DFT results

Compound, Symmetry, System, Theory, Remark, Result
Ba3PbS4O12, Pm, -, SevenNet-l3i5 (machine-learned potential), -, "E_mix (ref. PbSO3 and BaSO3, both Pnma) -2.927 meV per atom"
CuPt-ordered In0.5Ga0.5Sb(11-20) surface, -, t_film = 11.4 Å, LAK, doubtful: it includes the strain energy of another functional's geometry, surface energy γ 0.45 J/m2
Cs4Sn3PbCl12, #229, -, PBEsol, -, ρ 3.715 g cm⁻³; mean nearest-neighbour (NN) spacing 2.986 Å; a 11.08 Å; mean Pb–neighbor distance (6 nearest neighbors) 2.801 Å; mean Sn–neighbor distance (6 nearest neighbors) 2.759 Å
BaSrZrTiO6(100) surface, #82, t_film = 8.6 Å, PBEsol, -, E_vac − E_CBM 3.15 eV
Si2CGe, P3m1, "(11-20) surface, 3.5 Å film", PBE, -, valence band maximum below the vacuum level 4.48 eV
ZrW2TiC4(010) surface, #12, t_film = 7.8 Å, PBE, -, surface energy γ 2.91 J/m2
NbWSi4, #12, -, rSCAN, -, calculated band gap 0.00 eV
TiTaSi4, #22, -, PBE, -, DOS near E_F (about ±0.4 eV) 0.287 states/eV per atom